Simulation summary

DFT (r2SCAN) run on m-hafnium dioxide, Te incorporated on the O sublattice, on the O site with 3 Hf neighbours at a mean 2.08 Å, net spin 0 μB at charge +2 and 1 μB at charge +1 (remark: it has rearranged away from the named sites; one charge is never the lowest (negative U); such values missed their lab check) finished: full width at half maximum of the emission band at 0 K for electron capture at charge +2 = 0.50 eV
HISS run on beta-trisilicon tetranitride, Se incorporated on the N sublattice, on the N site with 3 Si neighbours at a mean 1.74 Å, net spin 0 μB at charge -1 and 1 μB at charge -2, in a metastable form at charge -1 (remark: it has rearranged away from the named sites; one charge is never the lowest (negative U); such values missed their lab check) finished: photoluminescence linewidth at 0 K for recombination of a valence-band hole with the defect in charge state -2 = 0.49 eV
DFT (r2SCAN) run on diamond cubic Si (Fd-3m), interstitial Y, net spin 2 μB at charge +1 and 3 μB at charge 0 (remark: the spin is unsure; such values missed their lab check) finished: full width at half maximum of the emission band at 0 K for electron capture at charge +1 = 0.07 eV, photoluminescence linewidth at 0 K for recombination of a valence-band hole with the defect in charge state 0 = 0.09 eV
HISS run on β-Ga2O3 (C2/m), N on O's site, on the O site with 4 Ga neighbours at a mean 2.01 Å, net spin 1 μB at charge 0 and 0 μB at charge -1, in a metastable form at charge 0 (remark: such values missed their lab check) finished: full width at half maximum of the emission band at 0 K for electron capture at charge 0 = 0.59 eV
hybrid DFT (HSE06) run on 4H-carborundum, vanadium incorporated on the Si sublattice, on the quasi-cubic site of Si, net spin 0 μB at charge +1 and 1 μB at charge 0 (remark: such values missed their lab check) finished: full width at half maximum of the emission band at 0 K for electron capture at charge +1 = 0.43 eV, photoluminescence linewidth at 0 K for recombination of a valence-band hole with the defect in charge state 0 = 0.42 eV
DD-r2SCAN run on indium gallium zinc oxide (No. 10), S incorporated on the O sublattice, with its cations ordered, on the O site with 1 Ga + 3 In neighbours at a mean 2.15 Å, net spin 1 μB at charge +1 and 0 μB at charge 0, in a metastable form at charge +1 (remark: one charge is never the lowest (negative U); such values missed their lab check) finished: full width at half maximum of the emission band at 0 K for electron capture at charge +1 = 0.51 eV
DFT (r2SCAN) run on wurtzite gallium(III) nitride (No. 186), Si incorporated on the N sublattice, net spin 1 μB at charge +4 and 0 μB at charge +3, in a metastable form at charge +4 (remark: it has rearranged away from the named sites; one charge is never the lowest (negative U); the same atoms are lower as another defect; an unsure charge correction; such values missed their lab check) finished: full width at half maximum of the emission band at 0 K for electron capture at charge +4 = 0.37 eV
DD-r2SCAN run on α-Al2O3 (R-3c), Br on O's site, net spin 1 μB at charge +4 and 2 μB at charge +3, in a metastable form at charge +3 (remark: it has rearranged away from the named sites; one charge is never the lowest (negative U); the spin is unsure; an unsure charge correction; such values missed their lab check) finished: full width at half maximum of the emission band at 0 K for electron capture at charge +4 = 0.80 eV
HISS run on zinc blende indium(III) phosphide, Au incorporated on the In sublattice, net spin 2 μB at charge 0 and 1 μB at charge -1 (remark: the spin is unsure; such values missed their lab check) finished: full width at half maximum of the emission band at 0 K for electron capture at charge 0 = 0.12 eV, photoluminescence linewidth at 0 K for recombination of a valence-band hole with the defect in charge state -1 = 0.12 eV
DFT (r2SCAN) run on zinc blende SiGe (No. 216), S incorporated on the Si sublattice, an ordered alloy, net spin 1 μB at charge +1 and 0 μB at charge 0 (remark: such values missed their lab check) finished: full width at half maximum of the emission band at 0 K for electron capture at charge +1 = 0.06 eV, photoluminescence linewidth at 0 K for recombination of a valence-band hole with the defect in charge state 0 = 0.06 eV
DFT (r2SCAN) run on alpha-quartz SiO2 (P3221), As on O's site, net spin 1 μB at charge +2 and 0 μB at charge +1, in a metastable form at charge +1 (remark: it has rearranged away from the named sites; a lower electronic state was found; a lower state was found; such values missed their lab check) finished: full width at half maximum of the emission band at 0 K for electron capture at charge +2 = 0.59 eV, photoluminescence linewidth at 0 K for recombination of a valence-band hole with the defect in charge state +1 = 0.58 eV
hybrid DFT (HSE06) run on wurtzite AlN (P63mc), Ge on N's site, net spin 1 μB at charge +4 and 2 μB at charge +3 (remark: one charge is never the lowest (negative U); an unsure charge correction; such values missed their lab check) finished: full width at half maximum of the emission band at 0 K for electron capture at charge +4 = 0.55 eV
DD-r2SCAN run on diamond-cubic Ge (Fd-3m), Bi on Ge's site next to a vacancy of Ge, net spin 2 μB at charge -1 and 1 μB at charge -2 (remark: the spin is unsure; depends on the cell's size; such values missed their lab check) finished: full width at half maximum of the emission band at 0 K for electron capture at charge -1 = 0.06 eV, photoluminescence linewidth at 0 K for recombination of a valence-band hole with the defect in charge state -2 = 0.04 eV
HISS run on carbon (No. 227), substitutional Mo dopant, net spin 0 μB at charge +2 and 1 μB at charge +1 (remark: such values missed their lab check) finished: full width at half maximum of the emission band at 0 K for electron capture at charge +2 = 0.20 eV
hybrid DFT (HSE06) run on ZB gallium(III) arsenide, Pt incorporated on the Ga sublattice, net spin 2 μB at charge +1 and 3 μB at charge 0 (remark: the spin is unsure; such values missed their lab check) finished: full width at half maximum of the emission band at 0 K for electron capture at charge +1 = 0.10 eV, photoluminescence linewidth at 0 K for recombination of a valence-band hole with the defect in charge state 0 = 0.09 eV
DD-r2SCAN run on monoclinic zirconium oxide (No. 14), O-site vacancy, on the O site with 3 Zr neighbours at a mean 2.09 Å, net spin 0 μB at charge +2 and 1 μB at charge +1 (remark: the host also self-traps holes; such values missed their lab check) finished: photoluminescence linewidth at 0 K for recombination of a valence-band hole with the defect in charge state +1 = 0.54 eV